1. cubic BAs (#216), phosphorus on the boron site (P_B), 1 in every 27 substituted: r²SCAN+rVV10 (remark: doubtful) substitution energy 3.58 eV
2. TaMo3Ge4Si4 (Pm), As substituting for Si (next to 3 Ge, 3 Mo, 2 Si and 2 Ta), 1 in 8: PET-OMAD-S (machine-learned potential) substitution energy 0.26 eV